| Formula | Symmetry | experimental value | Theory | Computed band gap [eV] |
|---|---|---|---|---|
| K2CeS3 | C2/m | - | r2SCAN+rVV10 | 1.5 |
| BaSrMnSe3 | Pnma | - | HSE06 | 2.5 |
| Sr4NiO6 | R-3c | - | HSE06 | 2.9 |
| TlBr4 | C2/m | - | HSE06 | 2.3 |
| half-Heusler TiPtSn | F-43m | - | HSE06 | 1.3 |
| Sc3CoAu2 | P4/mmm | - | r2SCAN | 0.0 |
| Eu2YbN2 | P-3m1 | - | r2SCAN+rVV10 | 0.0 |
| LiPu2Cl6 | P2_1/c | - | HSE06 | 0.3 |
| rhombohedral EuMo6S8 | - | - | r2SCAN | 0.0 |
| Mg2ZnWO6 | R3 | - | HSE06 | 4.5 |
| C17H15BF2N2O2 | P-1 | - | HSE06 | 2.5 |
| claudetite II (As2O3) | P2_1/c | band gap 4.0 eV (monoclinic) | HSE06 | 4.5 |
| RbLuGeS3 | P21/m | - | HSE06 | 1.8 |
| C2Br2F4 | P2_1/c | - | HSE06 | 5.8 |
| Ba2CuMgFe2F14 | C2/c | - | r2SCAN+U | 1.7 |
| Ba10LaBi9O30 | P-1 | - | HSE06 | 1.2 |
| C18H28CuN6O10 | P-1 | - | r2SCAN+rVV10 | 0.7 |
| Ni2PdGe2 | Immm | - | r2SCAN | 0.0 |
| Sr4AsSe2I | P2/m | - | HSE06 | 1.2 |
| wurtzite AlAs | P63mc | AlAs (F-43m): band gap 2.16 eV (approximate) | HSE06 | 2.4 |
| Ca4ScSe5 | I4/mmm | - | r2SCAN+rVV10 | 0.0 |
| NbWCo | Fddd | - | r2SCAN | 0.0 |
| C12H16Cl2CuN4O4 | P2_1/c | - | r2SCAN+rVV10 | 1.8 |
| Rb2SrSn2S4 | C2/m | - | HSE06 | 1.4 |